First-principles data

(100) silicon with a 2×1 dimer reconstruction and every dimer atom singly F-terminated, etch step (*Ge)(*Si)(*SiF)SiF + HF(g) → (*Si)(*SiF)SiF2 + *GeH (HF breaking the Si-Ge back bond; Ge in place of one of the site's Si neighbours), 1.18 nm² cell; r2SCAN+rVV10; zero-point contribution to the activation barrier measured from the adsorbed reactant: -0.08 eV; ΔZPE (separated reactants → TS): -0.03 eV; ZPE correction to E_ads (before reaction): 0.05 eV; zero-point vibrational energy (ZPVE) contribution to the reaction energy from isolated reactants to product: 0.01 eV
α-cristobalite SiO2(101) with 4.9 single silanols per nm², reaction O-AlEt2* + H2O + H2O → O-AlEt(OH)* + C2H6 + H2O (co-reactant's ligand exchange; following O-H* + AlEt3 → O-AlEt2* + C2H6; the grafted Al is bonded to one O and one OH of the surface), 1.63 nm² cell; r2SCAN+rVV10; ZPE contribution to the surface reaction barrier Ea, referenced to the adsorbed reactant: -0.09 eV; ZPE(TS) − ZPE(separated reactants): 0.11 eV; zero-point correction to the co-adsorption energy of both molecules before reaction: 0.20 eV; zero-point vibrational contribution to the energy of reaction, from isolated reactants to isolated products: 0.07 eV